First-principles data

| Crystal | Case | Theory | Remark | Peak cross-section of the O K-edge absorption (1st of 2 peaks) [Mb] | Peak cross-section of the O K-edge absorption (2nd of 2 peaks) [Mb] |
|---|---|---|---|---|---|
| low-density a-InGaZnO4 model with ρ = 4.75 g·cm⁻³ | O atom (neighbours Ga at 1.86 Å (which has 4 O), Ga at 1.88 Å (4 O), In at 2.16 Å (5 O)), no defects, quench #2, broadening = 1 eV, energy calibrated to expt. ZnO peak | r²SCAN with a full core hole | not checked against measurements; a learned potential made the glass | 1.30 | 0.79 |